dissociation of adsorbed CH3CH2I into adsorbed CH2CH2I and H on Ru(0001) at an EtCp precoverage of 1.9 nm⁻², lateral cell area: 1.59 nm² | RPBE//rev-vdW-DF2 (remark: the saddle is mainly another motion than the bond's breaking; a reactant or product has no intact minimum; the clean surface's cell may differ in width; the clean surface's value is doubtful; further bonds break past the saddle) | transition-state energy relative to that on the clean surface, both referenced to the gas phase: 0.31 eV
clean Si-terminated Ge(001)-(2×1), reaction AsH3(g) → AsH2* + H* (dissociative adsorption) at the two atoms of one dimer (bare Si and bare Si), lateral cell area of 2.56 nm² | RPBE//r2SCAN+rVV10 (remark: r2SCAN+rVV10 missed its lab check on barriers) | activation barrier from the adsorbed state: 0.50 eV | energy of the transition state above the separated reactants: 0.11 eV | reverse activation barrier Ea(rev): 1.96 eV